formula & case & theory & remark & NQCC C_Q for ¹⁷O [MHz] \\
\hline
a-InGaO (In:Ga = 1:2) & O atom (bonded to 1 In and 2 Ga; 3.29 Å from the defect) at an O vacancy (charge 0; the missing O was bonded to 4 In; nearest metals In at 1.9 Å, In at 2.1 Å, In at 2.2 Å, Ga at 3.3 Å and In at 3.6 Å) & LAK on r²SCAN geometries & such values missed their lab check; a learned potential made the glass & 4.75 \\
low-density a-InGaZnO$_4$ (ρ = 5.24 g/cm³) & O atom (bonded to 1 In, 1 Ga and 1 Zn at 1.82 to 2.05 Å) (the higher in coupling of 2 such), quenched structure 5, no defects & LAK on r²SCAN geometries & such values missed their lab check; a learned potential made the glass & 5.02 \\